Calculated properties

Task: estimate the LAK on r2SCAN geometries result for an O atom (bonded to 1 In, 1 Ga and 2 Zn; 2.99 Å from the defect) at an O vacancy holding one H (charge -1; as H on metal; the missing O was bonded to 1 Ga and 3 Zn; nearest metals Zn at 2.0 Å, Ga at 2.0 Å, In at 2.1 Å, Zn at 2.8 Å and Ga at 2.9 Å) in a-InGaZnO4 model prepared by cooling at 3 K/ps (remark: such values missed their lab check; a learned potential made the glass; metals trap two of the electrons, and in HSE06 such forms are almost never as stable as charge +1).
Answer: nuclear quadrupole coupling constant C_Q of ¹⁷O -1.74 MHz

Q: What does r2SCAN give for an O atom (bonded to 3 In and 1 Zn; 2.89 Å from the defect) at an O vacancy holding two H (charge 0; as two H on metals; the missing O was bonded to 2 In and 2 Zn; nearest metals In at 2.2 Å, In at 2.2 Å, Zn at 2.6 Å, Zn at 3.1 Å and In at 3.7 Å) in a-In–Ga–Zn–O with cation ratio In:Ga:Zn = 2:1:2 (remark: such values missed their lab check; a learned potential made the glass)?
A: The nuclear quadrupole coupling constant C_Q of ¹⁷O is -3.37 MHz and the electric-field-gradient (EFG) asymmetry η is 0.74.

Q: What does LAK on r2SCAN geometries give for an O atom (bonded to 1 In, 1 Ga and 2 Zn; 3.87 Å from the defect) at interstitial H (charge -1; as H on metal; nearest metals In at 1.8 Å, In at 1.9 Å, Ga at 2.8 Å, In at 3.4 Å and Ga at 3.5 Å) in amorphous In-Ga-Zn oxide (In:Ga:Zn = 2:1:1) (remark: such values missed their lab check; a learned potential made the glass; usually not the lowest form at this charge)?
A: The nuclear quadrupole coupling constant C_Q of ¹⁷O is -2.79 MHz.

Task: estimate the r2SCAN result for an O atom (bonded to 2 In and 2 Ga; 2.92 Å from the defect) at an O vacancy (charge 0; the missing O was bonded to 3 In and 1 Zn; nearest metals In at 1.9 Å, In at 2.2 Å, Zn at 2.3 Å, In at 2.3 Å and Zn at 3.2 Å) in a-In–Ga–Zn–O with cation ratio In:Ga:Zn = 4:2:3 (remark: such values missed their lab check; a learned potential made the glass; it may ionize in a larger cell).
Answer: nuclear quadrupole coupling constant C_Q of ¹⁷O 2.43 MHz and electric-field-gradient (EFG) asymmetry η 0.50